r2SCAN+rVV10 predicts that ZrCa<sub>4</sub>N<sub>4</sub> (P-1, no. 2) has a maximum acousto-optical figure of merit n⁶p²/(ρv³) for longitudinal sound waves of 1.94 10⁻¹⁵ s³/kg, a largest Brillouin scattering figure of merit n⁷p²/ρv of 100 10⁻⁹ m² s/kg, a pressure dependence of the mean index of refraction d⟨n⟩/dP of 1.76 10⁻³ per GPa and a maximum stress-optic constant C of 17.02 per TPa.